harmonic transition-state theory on optB88-vdW//rev-vdW-DF2 predicts that the reaction Mo(PF3)6* → Mo(PF3)5* + PF3* on Mo(110) precovered with 8.0 CO per nm² (1.75 nm² cell) (remark: the same calculation in rev-vdW-DF2 missed its lab check on clean surfaces' barriers; may be too fast, as any rise to the separated fragments isn't counted) has a log10 k_fwd (s⁻¹) at 200 °C of 0.2, a log10 k_fwd (s⁻¹) at 300 °C of 2.6, a log10 k_fwd (s⁻¹) at 400 °C of 4.2 and a log10 of the reactive sticking probability at 300 °C, assuming no blocking by the layer of -8.3.
harmonic transition-state theory on rev-vdW-DF2 predicts that the reaction Rh(cod)(Cp)* → Rh(cyclo[CH2CH2CHCHCH2CHCHCH])(Cp)* + H* on Rh(211) precovered with 1.1 (Cp) per nm² (1.78 nm² cell, cod: 1,5-cyclooctadiene) (remark: this method missed its lab check on clean surfaces' barriers; an adsorbate's ring lies on the surface, and has nearly left its metal; may be too fast, as any rise to the separated fragments isn't counted) has a log10 k_fwd (s⁻¹) at 200 °C of 7.3, a log10 k_fwd (s⁻¹) at 300 °C of 8.4 and a log10 k_fwd (s⁻¹) at 400 °C of 9.1.
harmonic transition-state theory on RPBE//rev-vdW-DF2 predicts that Co(CO)4* → Co(CO)3* + CO* on Co/Si-terminated CoSi(100) with 13.7 Si/nm² preadsorbed (1.17 nm² cell) (remark: the surface itself rearranges; the saddle has no imaginary mode on a rigid slab; may be too fast, as any rise to the separated fragments isn't counted) has a log10 k_fwd (s⁻¹) at 200 °C of 10.4, a log10 k_fwd (s⁻¹) at 300 °C of 10.8 and a log10 k_fwd (s⁻¹) at 400 °C of 11.1.
harmonic transition-state theory on r²SCAN+rVV10//rev-vdW-DF2 gives the reaction Cu(hfac)(vtms)* → Cu(vtms)* + hfac* on Al/Cu-terminated θ-CuAl2(101) (hfac: hexafluoroacetylacetonate, vtms: vinyltrimethylsilane, SiC5H12) (remark: the same calculation in rev-vdW-DF2 missed its lab check on barriers) a log10 k_fwd (s⁻¹) at 200 °C of 11.2, a log10 k_fwd (s⁻¹) at 300 °C of 11.5, a log10 k_fwd (s⁻¹) at 400 °C of 11.7 and a log₁₀ of the surface reaction probability per collision from the gas phase at 300 °C of 0.0.
harmonic transition-state theory on RPBE//rev-vdW-DF2 predicts that SiH2I2* scission to SiH2I* + I* on Si-terminated CoSi2 (111) precovered by 6.3 I nm⁻² (1.12 nm² cell) (remark: the layer has a lower arrangement that the search missed; a lower path may have been missed; the reactant is unbound in this method, so this means little) has a log10 k_fwd (s⁻¹) at 200 °C of -6.8, a log10 k_fwd (s⁻¹) at 300 °C of -3.5 and a log10 k_fwd (s⁻¹) at 400 °C of -1.1.
harmonic transition-state theory on rev-vdW-DF2 gives the reaction HCl* → Cl* + H* on Si-terminated PtSi(011) (axes b < a < c) precovered with 6.3 Cl per nm² (1.58 nm² cell) (remark: this method missed its lab check on clean surfaces' barriers; the surface itself rearranges) a log10 k_fwd (s⁻¹) at 200 °C of 4.5, a log10 k_fwd (s⁻¹) at 300 °C of 5.7, a log10 k_fwd (s⁻¹) at 400 °C of 6.4 and a log10 of the reactive sticking probability at 300 °C, assuming no blocking by the layer of -7.0.
harmonic transition-state theory on r²SCAN+rVV10//rev-vdW-DF2 gives the decomposition of CH3CHCHC* into CH2CHCHC* and H* over the Mo/Si-terminated (110) facet of MoSi2 in its tetragonal phase (remark: the same calculation in rev-vdW-DF2 missed its lab check on barriers) a log10 k_fwd (s⁻¹) at 200 °C of 1.9, a log10 k_fwd (s⁻¹) at 300 °C of 3.8, a log10 k_fwd (s⁻¹) at 400 °C of 5.1 and a log10 of the reverse rate coefficient in s⁻¹ per surface site at 300 °C, for unit coverages of the reacting species of 6.4.
harmonic transition-state theory on r²SCAN+rVV10//rev-vdW-DF2 predicts that CCHCC* → CHC* + C2* on Ir(100) (remark: the same calculation in rev-vdW-DF2 missed its lab check on barriers) has a log10 k_fwd (s⁻¹) at 200 °C of -1.9, a log10 k_fwd (s⁻¹) at 300 °C of 0.8, a log10 k_fwd (s⁻¹) at 400 °C of 2.7 and a log10 of the reverse rate coefficient in s⁻¹ per surface site at 300 °C, for unit coverages of the reacting species of 0.9.